Calculated properties

| Compound | Space group | System | Functional | Result |
|---|---|---|---|---|
| YScGaN3 | Imm2 | +1.5% biaxial strain in the (001) plane | PBEsol | longest distance from Y to its first shell of neighbours 2.375 Å; strain normal to the (001) plane -0.786 % |
| KNi2Se2 | I4/mmm, no. 139 | under biaxial strain of +2% in the (001) plane | PET-MAD-S 1.6 (machine-learned potential) | lowest optical phonon at the zone centre (negative if imaginary) -51.47 cm⁻¹ |